hybrid DFT (HSE06) run on SiO2 on Si(001) (model 2), Si dangling bond (backed by three Si, a model of the Pb1 centre) near the interface, 1.1 Å into the Si from interface 2 (remark: one site in one model) finished: net spin moment, q = -1 = 0.00 μB, nearest-neighbor distance of the Si atom, to Si, charge state -1 = 2.348 Å, net atomic charge on the Si atom from IAO population analysis, charge state -1 = -0.38 e
PBE0-D3(BJ) on r²SCAN+rVV10 geometries run on amorphous SiCN:H with a hydrogen content of 39 at.% (simulation cell Si36N22C28H54), reaction Si-CH3 + H2O → Si-OH + CH4 of one molecule with one Si-CH3 bond, for one representative 1.87 Å Si–C bond, attacked Si coordinated by 2 N and 2 C, leaving C by 3 H and 1 Si, at 110°, 111° and 113° to the breaking bond (remark: barely checked against measurements; the glass is a bond-switching model; probably about 0.2 eV too low, to judge by coupled cluster on molecules) finished: reaction barrier measured from the free molecule and the empty glass = 2.01 eV, ΔE‡ relative to the molecule's lowest minimum beside the bond = 2.65 eV
CCSD(T)//ωB97X-D3(BJ) run on dissociative (e,2e) reaction of gas-phase CFI2 leading to neutral CFI and the I⁺ ion (remark: not checked against measurements) finished: thermodynamic threshold energy at 0 K = 11.60 eV
HSE06 on r²SCAN geometries run on amorphous In-Ga-Zn-O (In:Ga:Zn = 5:1:6), In atom (neighbours O at 2.01, 2.04, 2.12 and 2.31 Å; nearest metal Zn at 3.07 Å; 2.22 Å from the defect) at an O vacancy (charge +2; the missing O was bonded to 2 In and 1 Ga; nearest metals In at 2.2 Å, Ga at 2.5 Å, Zn at 3.2 Å, Zn at 3.3 Å and In at 3.3 Å) (remark: such values missed their lab check, which had only other elements; a learned potential made the glass; includes a lasting rearrangement of the glass) finished: C_Q(¹¹⁵In) = 524 MHz, quadrupolar asymmetry = 0.69
HSE06 (partly with r²SCAN force constants) + T-matrix and Boltzmann transport run on 4H-silicon carbide [P63mc], cobalt incorporated on the silicon sublattice, hexagonal Si position in the 4H lattice, charge q = -2, 3 unpaired e⁻, free-carrier scattering omitted, defects at 1E20/cm3, directional avg. (remark: the same calculation in r2SCAN missed its lab check on dopants that give free carriers; the defect's scattering is probably a little low; leaves out scattering by the defect's spin or reorientation; from a small supercell, whose images affect the defect strongly) finished: 200 K lattice thermal conductivity = 398 W/(m K), 400 K lattice thermal conductivity = 160 W/(m K), 600 K lattice thermal conductivity = 107 W/(m K)
scalar-relativistic r²SCAN run on Al–Cl pair (neutral atoms, isolated), in the lowest electronic state located finished: energy of the second-lowest electron configuration found relative to the lowest at r = 0.3 Å = 0.20 eV, energy of the second-lowest electron configuration found relative to the lowest at r = 0.35 Å = 0.15 eV, energy of the second-lowest electron configuration found relative to the lowest at r = 0.6 Å = 0.02 eV, energy of the second-lowest electron configuration found relative to the lowest at r = 0.7 Å = 0.99 eV
HISS run on InGaZnO4 [P2/m], interstitial N, with its cations ordered, net spin 0 μB at charge +3 and 1 μB at charge +2 (remark: an unsure charge correction; such values missed their lab check) finished: emission bandwidth at 0 K for electron capture by a center of charge +3 = 0.58 eV
r²SCAN+rVV10 run on (101) surface of α-cristobalite SiO2 with a single-silanol density of 4.9 nm⁻², Hf atom (in Br2HHfO; bonded to O and 2 Br, and to 2 O of the surface) of the adsorbed product of the step O-HfBr3* + H2O → O-HfBr2(OH)* + HBr (earlier: HfBr4 binds at O-H and loses Br as HBr), coverage 0.61 × 10¹⁴ cm⁻² (remark: the product may have lower forms) finished: d_Hf-O = 1.90 Å, shortest Hf-Br bond distance = 2.49 Å, Hf-Br bond length (max) = 2.56 Å, shortest Hf(adsorbate)–O(surface) bond length = 1.93 Å, maximum bond length r_max(Hf–O_surf) = 2.45 Å, Δz above the uppermost heavy atom of the adsorbate-free surface = 1.3 Å
r²SCAN+rVV10 run on HfCp(NMe2)3 adsorbed on diamond(100)-(2×1), with one H on each dimer atom, non-dissociative adsorption, θ = 0.99 nm⁻² finished: d_min(H_ads···H_surf), nonbonded = 2.04 Å, largest change in Hf-C bond length on adsorption = -0.050 Å, largest change in Hf-N bond length on adsorption = 0.024 Å
r²SCAN+rVV10 run on HexSH adsorbed on hydroxylated α-Al2O3(0001), with 15.3 bridging OH per nm², coverage 0.73 per nm², intact finished: surface preparation energy (distortion to the adsorption geometry) = 0.02 eV, E(adsorbate in adsorbed geometry) − E(relaxed free adsorbate) = 0.06 eV, adsorbate-surface interaction energy E_int at the adsorbed geometry = -0.89 eV, nonlocal correlation contribution to the adsorption energy (dispersion) = -0.43 eV
HISS run on diamond cubic Si [Fd-3m], interstitial Cd, net spin 1 μB at charge +1 and 0 μB at charge 0, in a metastable form at charge +1 (remark: one charge is never the lowest (negative U)) finished: mass-weighted displacement ΔQ between charge states +1 and 0 = 15.47 amu^½ Å, ΔR_max between charge states +1 and 0 = 1.40 Å
HSE06-D3(BJ)//r²SCAN+rVV10 run on H-covered InP(001), 2×2 reconstructed, reaction AsH3(g) + H* → AsH2* + H2(g) (exchange with a surface group; the molecule's H atom bonds to the surface group's H atom, and the rest of the molecule stays on the surface) at a surface P atom, 1 H/dimer, cell area 1.39 nm² (remark: not checked against measurements) finished: surface reaction barrier from the adsorbed reactant, E_act = 1.59 eV, energy of the transition state above the separated reactants = 1.10 eV, reverse barrier from the adsorbed products = 0.88 eV, overall kinetic barrier for reaction and desorption (largest cumulative climb between any state and a later one) = 1.59 eV
ωB97M-V/SMD//B3LYP-D4 run on aqueous-phase Si–H bond breaking induced by the OH⁻ ion in the Si native-oxide model cluster Si(OSiH3)2(SiH3)–H, 3 additional explicit water molecules, 1 M etchant, associative mechanism (remark: this method missed its lab check) finished: reactant-complex free energy at 25 °C, referenced to the free reactants = 36.0 kJ mol⁻¹, ΔG_TS1 referenced to the separate reactants (Si–O bond making and H transfer, T = 25 °C) = 37.0 kJ mol⁻¹, ΔG(INT) vs. separated reactants (adduct, 25 °C) = -6.6 kJ mol⁻¹, relative Gibbs free energy of transition state 2 at 25 °C (Si–H bond cleavage plus 2 H transfers, separated reactants = 0) = 28.1 kJ mol⁻¹, ΔG(separated reactants → product complex) at 25 °C = -111.7 kJ mol⁻¹
rev-vdW-DF2 run on reaction Al(CH3)2(Cp)* → Al(CH3)2* + (Cp)* on Al-terminated Al3Ta(110) (remark: the barrier may be far too high, as the path may not begin at the reactant's lowest pose) finished: d(Al–C) at the transition state for the bond being cleaved = 2.43 Å, transition-state imaginary-mode wavenumber with immobile slab atoms, sign dropped = 54 1/cm, net Bader charge of the adsorbate at the transition state = -0.88 e, ZPE correction to E_a,fwd = -0.04 eV
scalar-relativistic CCSD(T) run on an isolated pair of neutral He and Ba atoms, lowest electronic state found, spin-unrestricted (remark: unlike r2SCAN's) finished: net number of unpaired spins at a separation of 0.9 Å = 0.00, net number of unpaired spins at a separation of 1 Å = 0.00, net number of unpaired spins at a separation of 1.1 Å = 0.00
B2GP-PLYP-D3(BJ)//ωB97X-D3(BJ) run on gaseous MoCp(OMe)2, name: (cyclopentadienyl)dimethoxomolybdenum finished: ΔE_elec (quartet − doublet) = 0.18 eV